DFT results

We ran LDA on the (010) surface of TiV2C2 (space group Immm) (slab thickness = 6.0 Å) and found that its mean density of states in a window of roughly ±0.2 eV centred on EF is 0.740 states/eV per atom. We ran BEEF-vdW on NbCuSe2 (space group P63mc) and found that its mean density of states in a window of roughly ±0.2 eV centred on EF is 0.067 states/eV per atom. We ran HSE06 on the (11-20) surface of Sc3HfC2S2 (space group P3m1) (8.5 Å film) and found that its mean density of states in a window of roughly ±0.2 eV centred on EF is 0.194 states/eV per atom. When the (100) surface of NbW2Mo4 (space group Fmmm) (slab thickness = 6.3 Å) is calculated with PBEsol, the mean density of states in a window of roughly ±0.2 eV centred on EF is 1.047 states/eV per atom.